Computed values

Crystal & System & Method & Remark & Smallest bond length d(Ga–O) [Å] & Longest Ga–O bond length [Å] & Ga–O bond length to the adsorbate [Å] \\
\hline
bare a-InGaZnO$_{4}$ surface & surface Ga atom (bonded to 4 O, and to O of the adsorbate; 1.9 Å below the adsorbate-free surface's top heavy atom) beside intact adsorbed Si(OEt)4, coverage = 0.86/nm2 & r²SCAN+rVV10 & one small patch, and a learned potential made the glass; at best metastable, as a reacted form is lower & 1.85 & 2.17 & 1.90 \\